Simulation summary

Calculations on corundum-type Mg4Ta2O9 with r2SCAN yield a depth of the electron polaron state below the conduction band minimum of 1.88 eV, a self-trapping energy of the electron polaron of 0.66 eV and a depth of the self-trapped electron level on Ta of 1.88 eV.
With r2SCAN, we obtain for TaSbO4 (Pnna) a depth of the electron polaron state below the conduction band minimum of 0.56 eV and a self-trapping energy of the electron polaron of 0.18 eV.
With r2SCAN, we obtain for Hf3O3N2 (Cmcm) a depth of the electron polaron state below the conduction band minimum of 0.65 eV, a self-trapping energy of the electron polaron of 0.12 eV and an EST (electron localised on a metal or metalloid) of 0.12 eV.
With r2SCAN, we obtain for orthorhombic SnWO4 a depth of the electron polaron state below the conduction band minimum of 1.11 eV and a self-trapping energy of the electron polaron of 0.24 eV.
Calculations on Sr2YNbO6 (P21/c) with r2SCAN yield a depth of the electron polaron state below the conduction band minimum of 1.20 eV, a self-trapping energy of the electron polaron of 0.33 eV and a depth of the self-trapped electron level on Nb of 1.20 eV.
Calculations on ScTa(PO4)2(SO4) (Cc) with r2SCAN yield a depth of the electron polaron state below the conduction band minimum of 2.04 eV and a self-trapping energy of the electron polaron of 0.95 eV.
With r2SCAN, we obtain for NaSi2N3 (Cmc21) a depth of the electron polaron state below the conduction band minimum of 2.42 eV, a self-trapping energy of the electron polaron of 0.26 eV and an EST (electron localised on a metal or metalloid) of 0.00 eV.
With r2SCAN, we obtain for K2TiTeO6 (R3) a depth of the electron polaron state below the conduction band minimum of 1.13 eV, a self-trapping energy of the electron polaron of 0.32 eV and an EST (electron localised on a metal or metalloid) of 0.32 eV.